{"formula": "a-SiO2/1L-MoS2 heterostructure", "case": "Mo atom (bonded to 5 S at 2.35 to 2.39 Å; 2.4 Å from the defect's centre; 3.0 Å into the monolayer MoS2 from the other interface) at an S vacancy (charge -1; spin moment 1 μB; 1.5 Å into the monolayer MoS2 from the interface) in a stack", "xc": "HSE06 on HSE06+D3(BJ) geometries", "remark": "one small model of the interface; includes a wider rearrangement of the stack; atoms move off their sites", "ground-state IAO charge of Mo [e]": 0.34}